crystal  symmetry  case  functional  remark  result
CuHfSi2  No. 129  (001) in-plane biaxial strain of +2.4%, no out-of-plane cell relaxation  PET-OMat-S (machine-learned potential)  -  lowest zone-center optical phonon frequency (negative if imaginary) 92.60 cm^-1
CuPS3  No. 136  pressurized to 6 GPa  DFT (r2SCAN)  -  lowest zone-center optical phonon frequency (negative if imaginary) 48.50 cm^-1; average high-frequency dielectric constant 7.556; polarization-averaged long-wavelength refractive index 2.749
Co2GeMn  No. 225  -0.8% uniaxial strain parallel to [111]  hybrid DFT (HSE06)  -  lowest zone-center optical phonon frequency (negative if imaginary) 212.5 cm^-1
CrCo8  I4/mmm  -  DFT (PBEsol)  doubtful  lowest zone-center optical phonon frequency (negative if imaginary) 177.8 cm^-1
L12 Pd3Sn  Pm-3m  +3% biaxial strain in the (110) plane  DFT (PBEsol)  -  lowest zone-center optical phonon frequency (negative if imaginary) 94.47 cm^-1
Br4GeK2  No. 12  -  hybrid DFT (HSE06)  -  lowest zone-center optical phonon frequency (negative if imaginary) -67.34 cm^-1
PdRuZr4  No. 123  -  DFT (PBEsol)  -  lowest zone-center optical phonon frequency (negative if imaginary) 77.09 cm^-1
BaO8Sb2Zr  No. 164  -  DFT (LDA)  -  lowest zone-center optical phonon frequency (negative if imaginary) -84.59 cm^-1
perovskite GdO3Sc  -  +3% [100] uniaxial strain, lateral dimensions fixed  hybrid DFT (HSE06)  -  lowest zone-center optical phonon frequency (negative if imaginary) 80.00 cm^-1
S2Se4Sn2Ti  No. 164  -  rVV10  -  lowest zone-center optical phonon frequency (negative if imaginary) -119.8 cm^-1
Ge4Mn  No. 229  -  MACE-MPA-0 (machine-learned potential)  -  lowest zone-center optical phonon frequency (negative if imaginary) -90.37 cm^-1
AgLaMg4  No. 123  with the lattice vectors of Mg4ScAg  MACE-MPA-0 (machine-learned potential)  -  lowest zone-center optical phonon frequency (negative if imaginary) 65.37 cm^-1